DFT results

PbTe (lead telluride) (space group P63/mmc), -4.5% (0001) biaxial strain by DFT (PBE) => ΔE vs. the undeformed cell 24.34 meV/atom, mean in-plane stress σ∥ (positive = tensile) -2.471 GPa
rocksalt barium selenide (space group Fm-3m), +1.6% (001) biaxial strain by rev-vdW-DF2 => ΔE vs. the undeformed cell 5.452 meV/atom, mean in-plane stress σ∥ (positive = tensile) 1.433 GPa
Ag1 Au1 Pt2 (space group P2/m), +1.8% shear, axes [010] and [001] by PET-MAD-S 1.6 (machine-learned potential) => ΔE vs. the undeformed cell 0.491 meV/atom, stress in shear 0.546 GPa
Mo5 N8 Nb3 (space group Cm), uniaxial strain ε = +1.6% along [100] by DFT (PBE) => ΔE vs. the undeformed cell 3.108 meV/atom, longitudinal stress in uniaxial tension (+) or compression (−) 5.693 GPa
Ruddlesden–Popper Li2SrNb2O7 (space group I4/mmm), +1% (001) biaxial strain by DFT (PBEsol) => ΔE vs. the undeformed cell 2.408 meV/atom, mean in-plane stress σ∥ (positive = tensile) 3.322 GPa
GaAlN2 (space group P3m1), -1.5% biaxial strain in the (11-20) plane by PET-OMat-S (machine-learned potential) => ΔE vs. the undeformed cell 6.177 meV/atom, mean in-plane stress σ∥ (positive = tensile) -5.853 GPa
In2 Mn1 Sn1 Te4 (space group I-42m), +0.8% (001) biaxial strain by MACE-MPA-0 (machine-learned potential) => ΔE vs. the undeformed cell 0.305 meV/atom, mean in-plane stress σ∥ (positive = tensile) 0.185 GPa
K1 Ni2 O4 Rb3 (space group Amm2), +2.4% (001) biaxial strain by r2SCAN meta-GGA (remark: doubtful: it includes the strain energy of another functional's geometry) => ΔE vs. the undeformed cell 10.11 meV/atom
Be1 Hg3 Mg3 S7 (space group R3m), +1% (0001) biaxial strain by PET-OMAD-S (machine-learned potential) => ΔE vs. the undeformed cell 1.183 meV/atom, mean in-plane stress σ∥ (positive = tensile) 0.840 GPa
Ba2 Cs1 I2 P1 (space group P-6m2), +3.38% shear, axes [0001] and [11-20] by MACE-MPA-0 (machine-learned potential) => ΔE vs. the undeformed cell 1.376 meV/atom, stress in shear 0.324 GPa
La1 O6 Pb2 Ta1 (space group R-3), +1.2% shear, axes [11-20] and [0001] by DFT (PBE) => ΔE vs. the undeformed cell 0.333 meV/atom, stress in shear 0.562 GPa
beta-gallium selenide (space group P63/mmc), +2% (0001) biaxial strain, out-of-plane dimension fixed by SevenNet-l3i5+D3(BJ) (machine-learned potential) => ΔE vs. the undeformed cell 6.834 meV/atom, mean in-plane stress σ∥ (positive = tensile) 2.102 GPa